- triclinic Sn3Pb5O12 (space group P1): mBEEF (remark: doubtful: it includes the strain energy of another functional's geometry) excess enthalpy over a mechanical mixture of P21/c Pb2O3 and P21/c Sn2O3 -69.48 meV/atom